heterogenite (CoO2H) in R-3m / r²SCAN+U / density: 5.03 g/cm³; vs measured: density 4.72 g/cm³
hexagonal YFeO3 in P63/mmc / r²SCAN+rVV10 / net moment: 0.0 μB/atom